First-principles data

Crystal & Space group & System & Theory & Remark & Result \\
\hline
an O vacancy with added H near the interface of amorphous Al2O3 on amorphous InGaZnO4 & - & 2.0 Å into the amorphous Al2O3 from interface 1 & r2SCAN & one site in one model; the defect moves or rebonds away from this site; a lower structure may be missing; the passivant doesn't stay bonded at the defect; includes a wider rearrangement of the stack; its depth differs with its charge; not checked against measurements & reaction energy of passivation with H$_{2}$ as the atomic reservoir, E$_{F}$ at midgap of amorphous InGaZnO$_{4}$ (negative if exothermic) -1.55 eV \\
clean RuAl(110) surface & - & ordered monolayer of the carboxylic acid C12H25NO2 (R-COOH → RCOO* + ½ H2, R = 11-aminoundecyl), molecular coverage 3.19 nm⁻², 2 per periodic cell & r2SCAN+rVV10 on rev-vdW-DF2 geometries & not checked against measurements; r2SCAN+rVV10's magnetism here may be an artefact & reaction energy per molecule relative to the uncoated surface and gas-phase molecules (negative = favorable) -2.28 eV; surface work function prior to functionalisation 4.81 eV \\
the gas-phase protolysis RhCl3F3 + HCl → RhCl4F2 + HF & - & - & ωB97M-V//ωB97X-D3(BJ) & this method missed its lab check on activation energies; a ground state's spin is unsure; a species has a lower, rearranged form & H(TS) − H(separated reactants) at 298 K on the quartet path -30.5 kJ/mol \\
α-quartz GeO$_{2}$ & - & Y$_\text{Ge}$–F$_\text{O}$ pair, charge +1, spin 1/2, about C1 symmetry, nucleus: Y with 5 O at 2.00 to 2.76 Å and 1 F at 2.19 Å, part of the defect, 2.63 Å from the atom with the most spin & r2SCAN on HSE06 geometries & the isotropic part lacks core polarization & isotropic HFCC of ⁸⁹Y 3.34 MHz; ⁸⁹Y dipolar hyperfine coupling constant T (A∥ = A$_{iso}$ + 2T) 0.10 MHz \\
alpha-quartz SiO2 & P3221 & C on Si's site next to interstitial H, net spin 0 μB at charge +1 and 1 μB at charge 0, in a metastable form at charge +1 & DD-r2SCAN & it has rearranged away from the named sites; one charge is never the lowest (negative U); one vibration describes it poorly; such values missed their lab check & mean number of phonons emitted (Huang–Rhys factor) on relaxing in charge state +1 from the charge 0 geometry 41; energy of the effective phonon mode at charge +1, 1D configuration coordinate for the +1/0 transition 68 meV; mean number of phonons emitted (Huang–Rhys factor) on relaxing in charge state 0 from the charge +1 geometry 29; energy of the effective phonon mode at charge 0, 1D configuration coordinate for the +1/0 transition 73 meV; emission bandwidth at 0 K for electron capture by a center of charge +1 0.56 eV; luminescence band width at 0 K for capture of a hole by the defect with charge 0 0.87 eV \\
normal Ge-O bond close to the Ge(001)/GeO$_{2}$ interface & - & 1.4 Å into the amorphous GeO2 from interface 1, total charge 0, reaction: among the atoms of Ge-O + H2O, a step that breaks Ge-O and O-H and forms Ge-O and O-H & HISS & one path at one site in one model; a more direct path may be much lower; more than one step, with one saddle converged; not checked against measurements & E$_{a}$,fwd 0.70 eV; backward barrier 0.43 eV \\
bare (111)-oriented copper surface & - & N atom (bonded to C and Mo) of intact adsorbed Mo(NtBu)2(NMe2)2, adsorption density 0.67 nm⁻² & PBEsol ΔSCF on r2SCAN+rVV10 geometries & not checked against measurements; a charge-transfer final state, so the main line may lie higher & core-level N 1s binding-energy shift (relative to N bonded to C and Mo in gaseous Mo(NtBu)2(NMe2)2, after adding the adsorbate-free surface's work function) 0.10 eV \\
rutile SnO$_{2}$ & - & Co$_\text{Sn}$, total spin moment of 3 μB in the 0 charge state and 4 μB in the -1 charge state, with a metastable structure in the 0 charge state & HSE06 + one-dimensional multiphonon theory & a lower electronic state was found; from an extrapolated curve; other routes probably dominate; such values missed their lab check badly, and real capture can be far faster & hole trapping cross-section at 300 K, direct multiphonon mechanism, trap charge -1 before capture 1.1e-17 cm²; hole trapping cross-section at 150 K, direct multiphonon mechanism, trap charge -1 before capture 2.3e-17 cm²; hole trapping cross-section at 450 K, direct multiphonon mechanism, trap charge -1 before capture 6.6e-18 cm²; hole capture coefficient C$_{p}$ at 300 K by direct multiphonon capture, initial charge state -1 1.1e-10 cm³/s; thermal activation energy of σ$_{p}$ near 300 K, hole capture by the defect in charge state -1 -0.03 eV \\
amorphous SiO$_{2}$ capacitor with Ru(0001) electrodes and 1.1 excess O atoms per nm² & - & Si atom (bonded to 3 O at 1.61 to 1.67 Å and 1 Si at 2.51 Å; 1.2 Å from the defect's centre; 3.5 Å into the amorphous SiO2 from the electrode's outer plane) at an O vacancy (3.8 Å into the amorphous SiO2 from the electrode's outer plane) in a stack & r2SCAN ΔSCF & atoms' shifts narrowly missed their lab check; one small model of the interface; the shift's zero is unsure by a few tenths of an eV; the frozen core made Si's shifts 12% too large in test molecules & Si 2p BE shift (reference: mean peak position in defect-free amorphous SiO$_{2}$, 3–5.5 Å from the metal) -1.65 eV \\
ordered Hf$_{0.5}$Zr$_{0.5}$O$_{2}$ & Pc & Si$_\text{Hf}$–F$_\text{O}$ pair, polar orthorhombic phase, alternating Hf and Zr (001) planes, +1 charge state, 3-fold coordinated O site, C1 symmetry & r2SCAN & - & mean Si–O distance (defect Si to 3 O neighbours) 1.628 Å; F–Hf bond length at the defect 2.070 Å; net spin magnetic moment 0 μB \\
h-BN & - & Vac$_\text{B}$–N$_\text{B}$ pair, at the measured lattice, charge 0, spin 1/2, about Cs symmetry, nucleus: N with 3 B at 1.44 to 1.49 Å, 2.46 Å from the atom with the most spin & PBEsol on HSE06 geometries & - & a$_{iso}$(¹⁴N) 8.93 MHz; dipolar hyperfine coupling T of ¹⁴N (A∥ = A$_{iso}$ + 2T) 1.49 MHz; spin density integrated over the atom's Voronoi cell 0.024 electrons \\
α-Al2O3 & R-3c & Tc on Al's site, charge +1, spin 3/2, about C3 symmetry, nucleus: Al with 6 O at 1.82 to 2.05 Å, 2.72 Å from the atom with the most spin & HSE06 & the isotropic part lacks core polarization & principal ²⁷Al hyperfine coupling of smallest magnitude -0.43 MHz; intermediate-magnitude principal component of A(²⁷Al) -0.43 MHz; largest-magnitude principal value of the ²⁷Al hyperfine tensor 1.84 MHz \\
ZnTe & - & Sb$_\text{Zn}$, most favourable atomic arrangement for each defect charge & DD-r2SCAN & not checked against measurements & (+2/+1) double donor level above the valence band 0.18 eV; dε(+2/+1)/dP, referenced to the VBM -14 meV/GPa; shift per unit pressure of the (+2/+1) trap depth measured from the conduction band edge, E$_{C}$ − E$_{T}$ 119 meV/GPa \\
CH3OH adsorbed on Si-terminated HfSi(210) (axes b < c < a) & - & - & detailed balance with unit sticking on rev-vdW-DF2 & this method missed its lab check on binding energies & log10 of the thermal desorption rate constant k$_{des}$ in s⁻¹ at 200 °C 4.5; log10 of the thermal desorption rate constant k$_{des}$ in s⁻¹ at 300 °C 6.4; log10 of the thermal desorption rate constant k$_{des}$ in s⁻¹ at 400 °C 7.8 \\
4H-SiC & P6$_{3}$mc & Mg$_\text{Si}$–B$_\text{Si}$ pair, 4H polytype, charge -1, spin 1, on the quasi-cubic site of Si and the quasi-cubic site of Si, about C1 symmetry, nucleus: Mg with 4 C at 2.08 to 2.16 Å, part of the defect, 2.16 Å from the atom with the most spin & HSE06 & the ground state is unsure; the isotropic part lacks core polarization & smallest-magnitude principal value of the ²⁵Mg hyperfine tensor 0.56 MHz; ²⁵Mg A-tensor eigenvalue ranked second by absolute value 1.49 MHz; largest-magnitude principal value of the ²⁵Mg hyperfine tensor 6.35 MHz \\
reaction ZrCl4(g) + 2 SiCl4(g) + 6 H2(g) → ZrSi2(s) + 12 HCl(g) & - & - & optB88-vdW//rev-vdW-DF2 & this method missed its lab check, putting depositions too far uphill & electronic contribution to the reaction energy 10.17 eV; ΔG at 200 °C with each gas at 1 bar 7.96 eV; ΔG at 300 °C with each gas at 1 bar 7.49 eV; ΔG at 400 °C with each gas at 1 bar 7.02 eV \\
initially clean GaAs(110) after adsorption of 11.8 H atoms per nm² & - & lateral cell area of 1.35 nm² & r2SCAN+rVV10 & a rebuilt layer, which a real surface needn't reach & initial-state mean Bader charge of the surface arsenic atoms that go on to bond 1 added H -0.66 e; avg. Bader partial charge, surface As carrying 1 added H, after modification -0.32 e; average backbond length to Ga before the modification for surface As bound to 1 of the added H (intact backbonds only) 2.440 Å; mean As–Ga back-bond length after modification, intact back bonds of surface As bonded to 1 added H 2.462 Å \\
clean NiAl(110) surface & - & ordered monolayer of the phosphonic acid C6H7O3P (R-PO(OH)2 → RPO3H* + ½ H2, R = phenyl), molecular coverage 3.46 nm⁻², 2 per periodic cell & optB88-vdW on rev-vdW-DF2 geometries & this kind of calculation missed its lab check; such changes were mostly too negative; noisy by about 0.05 eV & work function shift relative to the uncoated surface -1.89 eV \\
CH$_{3}$O on CO-precovered Ir(211) (9.1 CO/nm²) & - & simulation cell of 1.09 nm² in the surface plane & RPBE//rev-vdW-DF2 & the same calculation in rev-vdW-DF2 missed its lab check on clean surfaces & formation energy w.r.t. CH$_{4}$(g) + H$_{2}$O(g) + H$_{2}$(g) 2.72 eV; weakening of adsorption relative to the clean surface (positive if weaker) 1.74 eV \\
Ge(111) surface with each topmost Ge atom bonded to one H atom & - & etch step (*Ge)SiH2Cl + HF(g) + H2O(g) → *GeH + H2O(g) + SiH2ClF(g) (HF breaking the last Si-Ge back bond, with H2O as the proton's relay), periodic slab with a lateral area of 1.25 nm² & HSE06-D3(BJ)//r2SCAN+rVV10 & not checked against measurements & simultaneous adsorption energy of both reactant molecules (below zero when bound) -0.76 eV; ΔE$_{rxn}$ with reactants and products at infinite separation -0.66 eV; energy of reaction from infinitely separated reactants to surface-bound products prior to desorption -1.19 eV; energy change on desorption of both gaseous product molecules 0.53 eV \\
Si_Hf point defect close to the interface of amorphous HfO$_{2}$ on amorphous In$_{3}$GaZn$_{2}$O$_{8}$ & - & 0.2 Å into the amorphous In3GaZn2O8 from interface 1, at a site bonded to 6 O, Fermi level at the VBM of amorphous In3GaZn2O8, against Si and hcp Hf & HISS & one site in one model; not converged with the cell's size; a hybrid's energy for a metal is a doubtful reference; not checked against measurements & defect formation energy in charge state +2 -0.05 eV \\
the aqueous cleavage of the Si-C bond of Si(OH)3-CH3 (a cluster model of a low-k organosilicate) by F⁻ & - & no further explicit waters, etchant at 1 mol/L, associative path & ωB97M-V/C-PCM//B3LYP-D4 & this method missed its lab check; B3LYP-D4 and ωB97M-V disagree, so the saddle may be misplaced; with so few waters the barrier may be far off & activation free energy at 25 °C (largest rise from the reactants or any earlier minimum) 112.9 kJ/mol; log10 k (Eyring, per bond, k in s⁻¹, 25 °C, 1 M etchant) -7.0 \\
amorphous In-Ga-Zn oxide (In:Ga:Zn = 1:1:4) & - & O atom (of a hydroxyl; neighbours Zn at 1.93 Å (which has 4 O), In at 2.22 Å (7 O); H at 0.965 Å; 0.97 Å from the defect) at interstitial H (charge -1; as a hydroxyl; nearest metals Zn at 2.5 Å, In at 2.6 Å, Zn at 2.9 Å, In at 2.9 Å and Zn at 3.4 Å) & LAK ΔSCF on r2SCAN geometries & a learned potential made the glass; metals trap two of the electrons, and in HSE06 such forms are almost never as stable as charge +1; includes a lasting rearrangement of the glass; without the cell's charged background, about 0.2 eV higher per unit of positive charge & E$_{B}$(O 1s) − ⟨E$_{B}$(O 1s, defect-free film)⟩ 1.33 eV \\
gas-phase abstraction Rh(EtCp)(CO)2 + O → Rh(cyclo[C(CH2CH2)CHCHCHCH])(CO)2 + OH & - & - & r2SCAN-D4//ωB97X-D3(BJ) & the same calculation in ωB97M-V missed its lab check on transition metals' reaction enthalpies & ΔH$_{rxn}$ at 298 K -32.4 kJ/mol \\
zinc-blende ZnS & F$\bar{4}$3m & Vac$_\text{Zn}$–Na$_\text{Zn}$ pair, charge -1, atom: Zn with 4 S at 2.30 to 2.41 Å and 1 Na at 2.97 Å, 3.0 Å from the defect & r2SCAN ΔSCF & such values missed their lab check, which had only other elements & change in zinc 2p binding energy from its perfect-crystal value -0.69 eV; Zn 2p BE shift due to initial-state effects, relative to the perfect lattice -0.65 eV; screening contribution to the Zn 2p binding-energy shift with respect to the pristine crystal -0.04 eV \\
C$_{2}$H$_{5}$(ads) → CH$_{3}$(ads) + CH$_{2}$(ads) on mixed-terminated (Co/Si) CoSi$_{2}$(110) & - & - & RPBE//rev-vdW-DF2 & not checked against measurements & energy change of the surface reaction, each species adsorbed on its own -0.12 eV \\
V_O + NH complex near the a-La$_{2}$O$_{3}$/a-SiO$_{2}$ interface & - & distance from interface 1 into the amorphous La$_{2}$O$_{3}$: 0.5 Å & HISS & one site in one model; a metastable level in HSE06; the passivant doesn't stay bonded at the defect; includes a wider rearrangement of the stack; an unsure charge correction; its depth differs with its charge; the same calculation in HSE06 missed its lab check & +4/+3 CTL referenced to the VBM of amorphous La$_{2}$O$_{3}$ 1.67 eV \\
Pca2_1 HfO$_{2}$ (001) slab in vacuum (2 cation layers) & - & polar axis [001], H$_{2}$O-covered surfaces (2 H$_{2}$O/26 Å² each) & r2SCAN on r2SCAN+rVV10 geometries & not checked against measurements & E$_{rel}$ of the parent crystal (reference: bulk monoclinic P21/c) 61.7 meV per cation \\
amorphous GaZnO_x (Ga/Zn = 2/1) & - & Ga atom (with a share of the trapped electrons; neighbours O at 1.85, 1.94 and 1.99 Å; nearest metal Ga at 2.38 Å; 2.45 Å from the defect) at interstitial H (charge -1; as a hydroxyl; nearest metals Ga at 2.4 Å, Zn at 2.5 Å, Ga at 2.7 Å, Zn at 2.8 Å and Ga at 2.9 Å) & r2SCAN ΔSCF & not checked against measurements; a learned potential made the glass; metals trap two of the electrons; includes a lasting rearrangement of the glass; without the cell's charged background, about 0.2 eV higher per unit of positive charge & E$_{B}$(Ga 2p) − ⟨E$_{B}$(Ga 2p, defect-free film)⟩ -0.34 eV \\
AlN & - & Mg$_\text{Al}$–Hf$_\text{Al}$ pair, most favourable atomic arrangement for each defect charge & DD-r2SCAN & not checked against measurements & lowest principal value of the force dipole tensor at defect charge q = +1, Fermi level at the top of the valence band (positive when it dilates the crystal) 16.3 eV; second-largest principal value of the elastic dipole tensor P$_{ij}$ at q = +1 with the Fermi level at the valence band edge (positive sign for expansion) 18.9 eV; maximum eigenvalue of the elastic dipole tensor P$_{ij}$ for q = +1 and E$_{F}$ = E$_{VBM}$ (positive = expansive) 19.1 eV \\
PtAl2 & Fm-3m & free-standing 0.56 nm diameter [110] nanowire, 6 atoms per repeat, as Al4Pt2 & r2SCAN & this method missed its lab check on elements' work functions; partly reconstructed from the ideal cut & WF 4.26 eV \\
amorphous GaZnO_x (Ga/Zn = 1/2) & - & Zn atom (bonded to 4 O; 3.77 Å from the defect) (the lower in coupling of 2 such) at an O vacancy with one H 3.8 Å away (charge -1; as H on metal; the missing O was bonded to 2 Ga and 1 Zn; the metals nearest to the vacant site are Zn at 1.7 Å, Ga at 1.8 Å, Zn at 2.1 Å, Zn at 2.4 Å and Zn at 2.8 Å) & HSE06 on r2SCAN geometries & such values missed their lab check; a learned potential made the glass; metals trap two of the electrons, and in HSE06 such forms are almost never as stable as charge +1 & ⁶⁷Zn quadrupole coupling C_Q (eQV_zz/h) 15.3 MHz \\